{"compound": "CuS2", "space_group": "No. 205", "system": "tellurium replacing sulfur (Te_S), doped with 12.5% tellurium", "method": "PBE", "density of states within about 0.4 eV of the Fermi energy [states/eV per atom]": 0.520}
{"compound": "TiHfCN", "space_group": "R3m", "system": "neutral N-on-C antisite, 28-atom cell", "method": "rev-vdW-DF2", "density of states within about 0.4 eV of the Fermi energy [states/eV per atom]": 0.312}
{"compound": "NbMo3S8", "space_group": "No. 25", "system": "neutral niobium-on-molybdenum antisite (Nb_Mo) (site 2 of 3), 24-atom supercell", "method": "GFN1-xTB (tight binding)", "remark": "doubtful: it relaxed to a cell whose proportions differ from the given one's by over 8%", "density of states within about 0.4 eV of the Fermi energy [states/eV per atom]": 0.514}
{"compound": "AuZnGa", "space_group": "P31m", "system": "In substituting for Au (next to 6 Ga and 3 Zn), 1 in 9", "method": "r²SCAN+SOC", "density of states within about 0.4 eV of the Fermi energy [states/eV per atom]": 0.294}
{"compound": "SnGe", "space_group": "Cm", "method": "PBE", "density of states within about 0.4 eV of the Fermi energy [states/eV per atom]": 0.160}
{"compound": "VCuO4", "space_group": "No. 74", "method": "LDA", "remark": "doubtful: the average over energy may be far from the value at the Fermi level itself, and can even change the other way", "density of states within about 0.4 eV of the Fermi energy [states/eV per atom]": 0.291}
{"compound": "ZrTaC2", "space_group": "P4/mmm", "system": "neutral Zr-on-Ta antisite, 32-atom cell", "method": "rev-vdW-DF2", "density of states within about 0.4 eV of the Fermi energy [states/eV per atom]": 0.256}
{"compound": "Ta3Al5", "space_group": "Pmmm", "method": "PBE", "density of states within about 0.4 eV of the Fermi energy [states/eV per atom]": 0.494}
{"compound": "IrCuAl2", "space_group": "Pmmm", "system": "under -3% of biaxial strain in the (100) plane", "method": "PBEsol", "density of states within about 0.4 eV of the Fermi energy [states/eV per atom]": 0.331}
{"compound": "Sn3SiGe4", "space_group": "No. 215", "system": "phosphorus replacing germanium (P_Ge), doped with 12.5% phosphorus", "method": "PBE", "density of states within about 0.4 eV of the Fermi energy [states/eV per atom]": 0.176}
{"compound": "corundum-type Ti2O3", "method": "SCAN", "remark": "doubtful", "density of states within about 0.4 eV of the Fermi energy [states/eV per atom]": 0.408}
{"compound": "YNi2Si2", "space_group": "No. 139", "system": "aluminum replacing nickel (Al_Ni), 1/10 substitution", "method": "PBE", "density of states within about 0.4 eV of the Fermi energy [states/eV per atom]": 0.525}
{"compound": "KHgSb", "space_group": "No. 187", "system": "indium replacing mercury (In_Hg), 1/8 substitution", "method": "PBE", "remark": "doubtful", "density of states within about 0.4 eV of the Fermi energy [states/eV per atom]": 0.164}
{"compound": "ZrTi3Si4", "space_group": "No. 6", "system": "sodium replacing zirconium (Na_Zr), (100) biaxial strain ε∥ = -2.4% (ordered-cell indexing), 1 of 4 sublattice sites", "method": "r²SCAN+D3(BJ)", "density of states within about 0.4 eV of the Fermi energy [states/eV per atom]": 0.396}
{"compound": "SnSiGe2", "space_group": "No. 156", "system": "indium replacing tin (In_Sn), 1/9 substitution", "method": "PBE", "density of states within about 0.4 eV of the Fermi energy [states/eV per atom]": 0.130}
{"compound": "Nb3W3C5", "space_group": "Cm", "method": "r2SCAN", "density of states within about 0.4 eV of the Fermi energy [states/eV per atom]": 0.381}